According to DD-PBE0 on HSE06 geometries, a Zn-on-In substitution in bixbyite indium sesquioxide [Ia-3] (charge +1, spin 1, on the In site with 6 O at a mean 2.19 Å, about C2 symmetry, nucleus: In with 6 O at 2.13 to 2.29 Å, 4.79 Å from the atom with the most spin, mean of 2 alike) (remark: a lower, rearranged state exists; the sign means little, as η is near 1) has a quadrupole coupling eQVzz/h of ¹¹⁵In of -96.9 MHz.
According to DFT-HSE06, a S-on-O substitution in indium gallium zinc oxide (InGaZnO4) [P2/m] (Ga and Zn ordered in rows, charge +1, spin 1/2, on the O site with 2 Ga and 2 Zn at a mean 2.03 Å, about Cs symmetry, nucleus: In with 6 O at 2.12 to 2.26 Å, 3.38 Å from the atom with the most spin) (remark: this charge is never the stable one) has a quadrupole coupling eQVzz/h of ¹¹⁵In of 168 MHz, a field-gradient asymmetry η of 0.86, a net spin on the atom (in its Voronoi cell) of -0.002 electrons, a net s spin on the atom (in its PAW sphere) of -0.001 electrons and a net p spin on the atom (in its PAW sphere) of -0.002 electrons.